[DFT-r2SCAN] ThAu2Si2 (I4/mmm), 197Au Mössbauer resonance: quadrupole splitting (Au) = -1.54 mm/s, field gradient Vzz (Au) = -14.5 ×10²¹ V/m², field gradient's asymmetry (Au) = 0.00
[DFT-r2SCAN] Y12Co6Au (Im-3): field gradient Vzz (Au) = 0.00 ×10²¹ V/m²
[r2SCAN + spin-orbit coupling] BaCa2Sb2 (P-3m1) (remark: The undoped crystal's own electrons and holes change the coefficient by 10 μV/K or more up to 10¹⁸ per cm³ at 900 K, and the second set's often at heavier doping and lower temperature too. Those values hang on the gap, and on giving electrons and holes the same relaxation time. r2SCAN usually makes a gap too narrow. HSE06 gives these bands a gap of 1.62 eV): undoped conductivity over relaxation time (a, 600 K) = 1e-05 ×10¹⁸ per Ω m s, undoped conductivity over relaxation time (c, 600 K) = 8e-06 ×10¹⁸ per Ω m s
[r2SCAN+U] CsPuIrO6 (C2/m): field gradient's asymmetry (Cs) = 0.32, field gradient Vzz (Ir) = -14.3 ×10²¹ V/m², field gradient's asymmetry (Ir) = 0.29
[r2SCAN with HSE06 band edges] BaTi4O9 (Pmmn), Mn(Ti) defect, Wyckoff position 4e at (0.25, 0.63, 0.25) (remark: further charges may be stable): transition level above valence band (+1/0) = 0.91 eV
[DFT-r2SCAN] Mg3Ir3Cu2B (P-62m): field gradient's asymmetry (Mg) = 0.30, field gradient Vzz (Ir) = 10.3 ×10²¹ V/m², field gradient's asymmetry (Ir) = 0.68
[DFT-r2SCAN] Laves phase Ti2Ni3Si: Curie temperature = 149 K
[r2SCAN with HSE06 band edges] wolframite-type ZnWO4, Zn(i) defect: transition level below conduction band (+2/+1) = 0.68 eV
[r2SCAN + spin-orbit coupling] CrAgAu6 (P4/mmm): magnetic anisotropy constant = 0.40 MJ/m³, magnetic anisotropy energy = 0.34 meV per magnetic atom, magnetic anisotropy field = 2.6 T, magnetic hardness parameter = 1.85, bound on the energy product = 29 kJ/m³
[DFT-HSE06] rhombohedral perovskite LaAlO3, Ca(La)–Mg(Al) complex (remark: the host may rearrange around Ca_La–Mg_Al(+2); a level of Ca_La–Mg_Al may be missing; shallow levels aren't counted): highest stable charge = 2 e
[r2SCAN + spin-orbit coupling] Cs2RuBr2Cl4 (I4/mmm): magnetic anisotropy constant = 0.77 MJ/m³, magnetic anisotropy energy = 1.3 meV per magnetic atom
[DFT-r2SCAN] Ir2CuAl8 (Immm), 193Ir Mössbauer spectrum: quadrupole splitting (Ir) = 0.88 mm/s, field gradient Vzz (Ir) = 5.44 ×10²¹ V/m², field gradient's asymmetry (Ir) = 0.52
[DFT-r2SCAN] Pd3Cu2Au2 (C2/m): quadrupole coupling size (Au) = 32.5 MHz, highest NQR line (Au) = 16.5 MHz
[r2SCAN + spin-orbit coupling] ScMnCu4In2 (P4/mmm): orbital moments (spins along c, Sc) = -0.001 μB, orbital moments (spins along c, Mn) = 0.010 μB, orbital moments (spins along a, Sc) = -0.002 μB, orbital moments (spins along a, Mn) = 0.010 μB
[DFT-r2SCAN] Mg3IrAg2In3 (P-62m): field gradient Vzz (Ir) = 3.09 ×10²¹ V/m², field gradient's asymmetry (Ir) = 0.00
[DFT-r2SCAN] Li6Fe2O7 (P-1): Neel temperature = 178 K
[DFT-r2SCAN] Hf4RhAu (P4/mmm): field gradient Vzz (Au) = -21.3 ×10²¹ V/m², field gradient's asymmetry (Au) = 0.00, quadrupole coupling size (Au) = 282 MHz, highest NQR line (Au) = 141 MHz
[DFT-r2SCAN] LiZn(CO3)(OH) (Pmn21), at a temperature of 300 K: median speed (heat carriers along the worst direction) = 2.0 km/s
[DFT-r2SCAN] Cr2Co3Ir3 (P-6m2), 193Ir Mössbauer resonance: quadrupole splitting (Ir) = -1.67 mm/s, field gradient Vzz (Ir) = -10.8 ×10²¹ V/m², field gradient's asymmetry (Ir) = 0.07
[DFT-r2SCAN] Ni2W(CN)8 (I4/mcm), at a temperature of 300 K: lattice thermal conductivity = 4.5 W/(m K), isotopically pure lattice thermal conductivity = 4.5 W/(m K), lattice thermal conductivity in 100 nm grains = 3.1 W/(m K), lattice thermal diffusivity = 3.2 mm²/s, heat capacity weighted anharmonic linewidth percent of frequency = 0.92
[DFT-r2SCAN] Sr2PtGe2 (C2/m): field gradient Vzz (Pt) = 14.0 ×10²¹ V/m², field gradient's asymmetry (Pt) = 0.02
[r2SCAN + spin-orbit coupling] V4O3F5 (Cm): magnetic anisotropy constant = 0.18 MJ/m³, magnetic anisotropy energy = 0.037 meV per magnetic atom
[DFT-r2SCAN] Sc7Au3N2 (Cmmm): universal anisotropy index = 0.28
[r2SCAN+rVV10] Pnma YScO3(110) on P3121 GeO2(10-10): work of separation = 2.06 J/m², interface dipole = -1.81 eV